DFT results

Calculations on intermetallic TiMo$_{5}$ [P4/mmm, #123] with PBE yield a mean density of states in a window of roughly ±0.2 eV centred on E$_{F}$ of 0.552 states/eV per atom.
Calculations on the (10-10) surface of Sc2VN3 [P-3m1] (10.5 Å film) with PBE (remark: doubtful: it includes the strain energy of another functional's geometry) yield a surface energy σ of 2.37 J/m^2.
With PET-OMAD-S (machine-learned potential), we obtain for a (10$\bar{1}$1) slab of In$_{4}$Te$_{3}$ (indium telluride) [R$\bar{3}$m, #166] (11.1 Å thick film) a surface energy σ of 0.35 J/m^2.
Calculations on a (001) slab of VB (vanadium boride) (with a thickness of about 9 Å) with PBE yield a mean density of states in a window of roughly ±0.2 eV centred on E$_{F}$ of 0.467 states/eV per atom.
With RPBE, we obtain for a (11$\bar{2}$0)-oriented Ge$_{2}$SiC surface [P3m1, #156] (7.2 Å thick film) an electron affinity (EA) of 4.40 eV.
Calculations on intermetallic Pt$_{2}$AgCu$_{4}$Al$_{3}$ [Cm, #8] with MACE-MPA-0 (machine-learned potential) yield a lowest Γ-point phonon frequency excluding acoustic modes (imaginary reported as negative) of 66.41 cm^-1.
Calculations on a (110)-oriented intermetallic PtInGa surface [F$\bar{4}$3m, #216] (6.5 Å thick film) with revPBE yield a vacuum work function of 4.11 eV.
Calculations on a (11$\bar{2}$0)-oriented ordered Hf$_{0.5}$Zr$_{0.5}$N surface [P$\bar{6}$m2, #187] (6.3 Å thick film) with PBEsol yield a mean density of states in a window of roughly ±0.2 eV centred on E$_{F}$ of 0.592 states/eV per atom.
Calculations on the point defect Ge$_\text{Sb}$ in cuprostibite (Cu$_{2}$Sb) (1/8 substitution) with PBE yield a lattice constant a of 4.004 Å, a lattice parameter c of 6.129 Å, an average distance from the impurity site to the 9 nearest atoms of 2.690 Å and a change in cell volume per atom of -1.719 %.
With PBE0@PBE, we obtain for the (10-11) surface of In2S3 [R-3c] (8.2 Å film) a VBM depth below vacuum of 7.72 eV.
With B3LYP, we obtain for the point defect V$_\text{O}$ (q = 0) (next to 1 Hf) in ordered PbHf$_{0.5}$Ti$_{0.5}$O$_{3}$ [I4mm, #107] (supercell of 30 atoms) a theoretical widest gap in the density of states around E$_{F}$ of 1.687 eV and a theoretical HOMO-LUMO energy gap ΔE$_{HL}$ of 1.303 eV.
With PW91, we obtain for a (111)-oriented face-centered cubic Cd surface (12.6 Å thick film) a mean density of states in a window of roughly ±0.2 eV centred on E$_{F}$ of 0.355 states/eV per atom.